First-principles data

Formula & Symmetry & System & Functional & Magnetic moment of Ru at the site nearest the fault plane [μ_B] & Magnetic moment of Ru far from the fault [μ_B] \\
\hline
Ag & Fm-3m & Ru on Ag's site at the top of the slip by 1/6[11-2] on (111) & r2SCAN & 1.64 & 1.62 \\